{"formula": "gaseous Pt(CO)2(CNMe)⁻", "case": "doublet, anion of: dicarbonyl(methyl isocyanide)platinum", "xc": "ωB97X-D3(BJ)", "zero-point vibrational energy (ZPVE) [eV]": 1.684}
{"formula": "2×1-reconstructed Si(001) with unrebonded SB steps, otherwise H-terminated", "case": "reaction AsH2C(CH3)3(g) → AsHC(CH3)3* + H* (dissociative adsorption) at two neighbouring atoms of a step's edge (bare Si and bare Si), 4.73 nm² cell", "xc": "r2SCAN+rVV10", "R(As-Si) in the transition-state geometry, new bond [Å]": 2.37, "R(H-Si) in the transition-state geometry, new bond [Å]": 2.28, "d(As–H) at the TS (bond cleaved) [Å]": 1.57, "lower bound on the TS imaginary frequency [1/cm]": 50}
{"formula": "In-Ga-O in the amorphous phase (In:Ga at. ratio 1:2)", "case": "O atom (bonded to 3 Ga; 1.97 Å from the defect) at interstitial H (charge +1; as a hydroxyl; nearest metals Ga at 2.4 Å, Ga at 2.4 Å, Ga at 2.7 Å, Ga at 2.8 Å and Ga at 3.0 Å)", "xc": "r²SCAN", "remark": "such values missed their lab check; a learned potential made the glass; includes a lasting rearrangement of the glass", "¹⁷O quadrupole coupling C_Q (eQV_zz/h) [MHz]": 5.52, "electric field gradient asymmetry parameter": 0.49}
{"formula": "pristine W(110)", "case": "C atom (in C8H13Pt; bonded to H and 2 C, and to 2 W of the surface; one of 2 alike) of reacted Pt(MeCp)Me3 (split into C8H13Pt (on W) and CH3 (on W)), coverage 0.88 per nm²", "xc": "r2SCAN ΔSCF on r2SCAN+rVV10 geometries", "remark": "its lab check passed, but had no case like this; other products may be lower", "EB(C 1s) (EF = 0, calibrated to one experimental line) [eV]": 284.30}